DFT results

Y2IrCu3 (R-3m) / PET-OMat-S (machine-learned potential) / atomic volume 17.0 Å³ per atom